Computed values

Within r2SCAN+rVV10, P21/c-phase HfO2 with 12.5% of cation sites La, 6.25% of cation sites Ti and 3.12% of O sites vacant to compensate charge (cell and ions relaxed to zero stress, single Hf26La4Ti2O62 SQS cell) is found to have a monoclinic angle β of 98.3 ° and a cell volume normalized per cation site of 35.22 Å^3.
monoclinic (P21/c) Hf0.5Zr0.5O2 with Si on 6.25% of the cation sites and uncompensated vacancies on 1.56% of the O sites (stress-free, one quasi-random Hf15Zr15Si2O63 cell) was studied in r2SCAN+rVV10, where its monoclinic angle β equals 99.5 ° and its cell volume normalized per cation site equals 34.40 Å^3.
Within r2SCAN+rVV10, monoclinic ZrO2, space group P21/c, doped with calcium (3.12% of cation sites) and containing 1.56% compensating oxygen vacancies (epitaxially strained to the (001) plane of the polar phase at -1% biaxial strain, in its own lowest-energy orientation, single Zr31CaO63 SQS) is found to have a monoclinic angle β of 98.2 °, a cell volume normalized per cation site of 34.54 Å^3 and an in-plane film stress, averaged over the two in-plane directions (tensile > 0) of -5.2 GPa.
Within r2SCAN+rVV10, monoclinic (P21/c) ZrO2 with Si on 12.5% of the cation sites (stress-free, one quasi-random Zr28Si4O64 cell) (remark: the monoclinic phase is strongly distorted; a more distorted form of the stress-free monoclinic phase is lower) is found to have a monoclinic angle β of 96.3 ° and a cell volume normalized per cation site of 34.38 Å^3.
Within r2SCAN+rVV10, P21/c-phase Hf0.5Zr0.5O2 with 12.5% of cation sites Y, 6.25% of cation sites Ce and 3.12% of O sites vacant to compensate charge (cell and ions relaxed to zero stress, single Hf13Zr13Y4Ce2O62 SQS cell) (remark: the monoclinic phase is strongly distorted) is found to have a monoclinic angle β of 98.1 ° and a cell volume normalized per cation site of 35.72 Å^3.
P21/c-phase ZrO2 with 3.12% of cation sites La, 3.12% of cation sites Al and 1.56% of O sites vacant to compensate charge (cell and ions relaxed to zero stress, single Zr30LaAlO63 SQS cell) was studied in r2SCAN+rVV10, where its monoclinic angle β equals 98.8 ° and its cell volume normalized per cation site equals 35.16 Å^3.
Ge-doped monoclinic ZrO2 (P21/c) with 6.25% of cation sites substituted (epitaxially strained to the (001) plane of the polar phase at +1% biaxial strain, in its own lowest-energy orientation, single Zr30Ge2O64 SQS) was studied in r2SCAN+rVV10, where its monoclinic angle β equals 98.7 °, its cell volume normalized per cation site equals 34.68 Å^3 and its in-plane film stress, averaged over the two in-plane directions (tensile > 0) equals -2.2 GPa.
Within r2SCAN+rVV10, monoclinic Hf0.5Zr0.5O2, space group P21/c, with Y on 6.25% and Ta on 6.25% of cation sites (cell and ions relaxed to zero stress, single Hf14Zr14Y2Ta2O64 SQS cell) is found to have a monoclinic angle β of 99.2 ° and a cell volume normalized per cation site of 34.79 Å^3.